TaIr (space group Pmma), (001) surface, 9.6 Å slab / PET-OMAD-S (machine-learned potential) / surface energy 2.6 J/m²
BaMgAu₂Ga (space group I4̄m2), (100) surface, 8.9 Å slab / r2SCAN+SOC (remark: doubtful: it includes the strain energy of another functional's geometry) / surface energy 0.8 J/m²
Sc₄AsSe₄ (space group I4/m), (110) surface, 12.0 Å slab / vdW-DF-cx / surface energy 1.1 J/m²
Pd₅Ag₂ (space group C2/c), (110) surface, 9.0 Å slab / PBEsol / surface energy 1.7 J/m²